Computed values

Crystal, Space group, Method, Remark, Result
C₇H₈S, P2₁, HSE06+D3(BJ), -, calculated smallest direct gap 4.672 eV; directional harmonic mean hole mass ⟨1/mh*⟩⁻¹ 5.746 m_e
Hg₂Ge₂TeSe, P2₁/m, DFT-r2SCAN, doubtful: it includes the strain energy of another functional's geometry, enthalpy of formation -0.01 eV/atom